Simulation summary

compound & system & functional & remark & ¹⁷O quadrupolar coupling constant C_Q [MHz] \\
\hline
amorphous InGaZnO4 of low density (4.75 g/cm³) & O atom (bonded to 3 In and 1 Zn; 3.66 Å from the defect) at an O vacancy holding two H (charge +2; as one H on metal and a hydroxyl; the missing O was bonded to 1 In, 1 Ga and 1 Zn; nearest metals Ga at 1.8 Å, In at 2.1 Å, Zn at 2.6 Å, Ga at 3.1 Å and Zn at 3.8 Å) & HSE06 on r²SCAN geometries & such values missed their lab check; a learned potential made the glass; the sign means little, as η is near 1 & 2.89 \\